* Cs5Br4F (space group I4): r2SCAN+rVV10 5p orbital population per Cs atom (occupied states) 6.0, band center ε_5p − E_VBM of occupied Cs states -6.35 eV, 4p orbital population per Br atom (occupied states) 5.8, band center ε_4p − E_VBM of occupied Br states -0.34 eV, 2p orbital population per F atom (occupied states) 5.9, band center ε_2p − E_VBM of occupied F states -1.09 eV
* BaZn₃Ga₂ (space group C2/m): r2SCAN 5p orbital population per Ba atom (occupied states) 5.9, EF-referenced center of mass of the occupied Ba 5p partial DOS -13.68 eV, 3d orbital population per Zn atom (occupied states) 10, EF-referenced center of mass of the occupied Zn 3d partial DOS -7.55 eV, 4s orbital population per Ga atom (occupied states) 1.6, EF-referenced center of mass of the occupied Ga 4s partial DOS -6.17 eV
* Föppl-structure Li₂O₂: r2SCAN 2p orbital population per O atom (occupied states) 4.7, band center ε_2p − E_VBM of occupied O states -3.38 eV
* YZrP₂ (space group R-3m): r2SCAN 4d orbital population per Y atom (occupied states) 2.1, 4d orbital population per Zr atom (occupied states) 2.9, 3p orbital population per P atom (occupied states) 3.9, EF-referenced center of mass of the occupied P 3p partial DOS -3.53 eV
* DySBr (space group Pmmn): r2SCAN+rVV10 5d orbital population per Dy atom (occupied states) 1.8, 3p orbital population per S atom (occupied states) 4.7, band center ε_3p − E_VBM of occupied S states -1.54 eV, 4p orbital population per Br atom (occupied states) 5.4, band center ε_4p − E_VBM of occupied Br states -1.77 eV
* BaB₂C₂ (space group I4/mcm): r2SCAN 5p orbital population per Ba atom (occupied states) 5.9, band center ε_5p − E_VBM of occupied Ba states -12.79 eV, 2p orbital population per B atom (occupied states) 2.3, 2p orbital population per C atom (occupied states) 3.6, band center ε_2p − E_VBM of occupied C states -3.21 eV
* Cu2Zn3 (space group Imma): r2SCAN 3d orbital population per Cu atom (occupied states) 9.8, EF-referenced center of mass of the occupied Cu 3d partial DOS -3.46 eV, 3d orbital population per Zn atom (occupied states) 10, EF-referenced center of mass of the occupied Zn 3d partial DOS -7.61 eV
* HfZrMoZn (space group P4mm): r2SCAN 3d orbital population per Zn atom (occupied states) 9.9, EF-referenced center of mass of the occupied Zn 3d partial DOS -7.17 eV
* Rh₂InSi (space group Cmcm): r2SCAN 4d orbital population per Rh atom (occupied states) 8.5, EF-referenced center of mass of the occupied Rh 4d partial DOS -2.97 eV, 5s orbital population per In atom (occupied states) 1.0, EF-referenced center of mass of the occupied In 5s partial DOS -6.86 eV, 5p orbital population per In atom (occupied states) 2.1, EF-referenced center of mass of the occupied In 5p partial DOS -4.25 eV
* CsCu₂I₂Br (space group P2₁/m): r2SCAN+rVV10 4p orbital population per Br atom (occupied states) 5.5, band center ε_4p − E_VBM of occupied Br states -4.07 eV
* Ba₂Pt₃CuZn₄ (space group P-4m2): r2SCAN 3d orbital population per Zn atom (occupied states) 10, EF-referenced center of mass of the occupied Zn 3d partial DOS -7.31 eV
* Li3Tl3CdI8 (space group R-3m): r2SCAN+rVV10 6s orbital population per Tl atom (occupied states) 2.0, band center ε_6s − E_VBM of occupied Tl states -4.36 eV, 6p orbital population per Tl atom (occupied states) 1.0, 4d orbital population per Cd atom (occupied states) 10, band center ε_4d − E_VBM of occupied Cd states -8.28 eV, 5p orbital population per I atom (occupied states) 5.5